Computed values

compound & symmetry & case & method & volume [Å³/atom] \\
\hline
V3Hf2Ta3C8 & P2/m & - & DFT (r2SCAN) & 10.6 \\
MgO$_7$S$_2$ & P$\bar{1}$ & - & PET-OMat-S (machine-learned potential) & 14.2 \\
K4MgAsP & R3m & - & PET-OMat-S (machine-learned potential) & 38.5 \\
AuRhSb$_2$Ta$_{12}$ & Pmm2 & biaxial ε$_∥$ = +0.8%, (001) plane & DFT (r2SCAN) & 18.1 \\
Ga3PAsSb & P3m1 & P3m1 order with 8% unlike pairs & DFT (PBEsol) & 23.7 \\
As$_3$Ga$_4$P & Amm2 & - & PET-OMAD-S+D3(BJ) (machine-learned potential) & 21.4 \\
AgAlGeS$_4$ & I$\bar{4}$ & under uniaxial strain of +1% in the [001] direction & DFT (r2SCAN) & 22.7 \\
STe$_7$Ti$_2$W$_2$ & P3m1 & - & r2SCAN+rVV10 & 25.7 \\